## BeCuSe2 (P-4m2)
DFT (PBEsol) results
resistivity at 300 K of a square wire 8 nm wide: 39.9 μΩ cm

## MgPdBi (F-43m)
DFT (PBEsol) results
resistivity at 300 K of a square wire 8 nm wide: 22.6 μΩ cm

## LaCaSi2H2 (Amm2)
DFT (PBEsol) results
resistivity at 300 K of a square wire 8 nm wide: 27.7 μΩ cm

## ZnV2C (R-3m)
DFT (PBEsol) results
resistivity at 300 K of a square wire 8 nm wide: 48.9 μΩ cm

## Ru3ZrC (Pm-3m)
DFT (PBEsol) results
resistivity at 300 K of a square wire 8 nm wide: 34.3 μΩ cm

## ZnHf3C2 (P-3m1)
DFT (PBEsol) results
resistivity at 300 K of a square wire 8 nm wide: 36.3 μΩ cm

## Li4H (Pm-3m)
DFT (PBEsol) results
resistivity at 300 K of a square wire 8 nm wide: 51.8 μΩ cm

## Na2BH4 (P21/m)
DFT (PBEsol) results
resistivity at 300 K of a square wire 8 nm wide: 67.3 μΩ cm

## ZnPt2Mg (P4/mmm)
DFT (PBEsol) results
resistivity at 300 K of a square wire 8 nm wide: 14.3 μΩ cm

## Al2ZnTi (P4/mmm)
DFT (PBEsol) results
resistivity at 300 K of a square wire 8 nm wide: 21.9 μΩ cm

## BeZrSi (P63/mmc)
DFT (PBEsol) results
resistivity at 300 K of a square wire 8 nm wide: 55.4 μΩ cm

## Ni2MgLa2 (P4/mbm)
DFT (PBEsol) results
resistivity at 300 K of a square wire 8 nm wide: 54.1 μΩ cm

## InCuPd2 (P4/mmm)
DFT (PBEsol) results
resistivity at 300 K of a square wire 8 nm wide: 20.2 μΩ cm

## NiAs-type scandium monotelluride (P63/mmc)
DFT (PBEsol) results
resistivity at 300 K of a square wire 8 nm wide: 46.3 μΩ cm

## PtAu (P63/mmc)
DFT (PBEsol) results
resistivity at 300 K of a square wire 8 nm wide: 12.2 μΩ cm

## InAg6Li (Fm-3m)
DFT (PBEsol) results
resistivity at 300 K of a square wire 8 nm wide: 18.6 μΩ cm

## Nb4C3 (Pm-3m)
DFT (PBEsol) results
resistivity at 300 K of a square wire 8 nm wide: 83.0 μΩ cm

## CuPt (P4/mmm)
DFT (PBEsol) results
resistivity at 300 K of a square wire 8 nm wide: 17.2 μΩ cm

## PtSr2H4 (I4/mmm)
DFT (PBEsol) results
resistivity at 300 K of a square wire 8 nm wide: 53.5 μΩ cm

## Sc2NCl (P63/mmc)
DFT (PBEsol) results
resistivity at 300 K of a square wire 8 nm wide: 34.4 μΩ cm

## CuAu-type BiNa
DFT (PBEsol) results
resistivity at 300 K of a square wire 8 nm wide: 24.9 μΩ cm

## NaPd4InSi (P4/mmm)
DFT (PBEsol) results
resistivity at 300 K of a square wire 8 nm wide: 14.5 μΩ cm

## HgPt3 (P4/mmm)
DFT (PBEsol) results
resistivity at 300 K of a square wire 8 nm wide: 19.7 μΩ cm

## In2Lu (P6/mmm)
DFT (PBEsol) results
resistivity at 300 K of a square wire 8 nm wide: 29.9 μΩ cm

## Cu2PtPd (P-6m2)
DFT (PBEsol) results
resistivity at 300 K of a square wire 8 nm wide: 7.9 μΩ cm

## Pt2ZnAl2Si (P-4m2)
DFT (PBEsol) results
resistivity at 300 K of a square wire 8 nm wide: 22.3 μΩ cm

## Pd3LiNa2 (R-3m)
DFT (PBEsol) results
resistivity at 300 K of a square wire 8 nm wide: 11.9 μΩ cm

## NiGaSi (F-43m)
DFT (PBEsol) results
resistivity at 300 K of a square wire 8 nm wide: 15.4 μΩ cm

## 1T-nickel ditelluride (P-3m1)
DFT (PBEsol) results
resistivity at 300 K of a square wire 8 nm wide: 33.5 μΩ cm

## ZnPd3Ca2 (R-3m)
DFT (PBEsol) results
resistivity at 300 K of a square wire 8 nm wide: 22.0 μΩ cm

## WC-type ruthenium monoboride
DFT (PBEsol) results
resistivity at 300 K of a square wire 8 nm wide: 10.8 μΩ cm

## AgPd (P4/nmm)
DFT (PBEsol) results
resistivity at 300 K of a square wire 8 nm wide: 11.5 μΩ cm